Q: What does DFT-HSE06 give for MgHg2SSe2 (Cm)?
A: The computed energy band gap is 0.70 eV.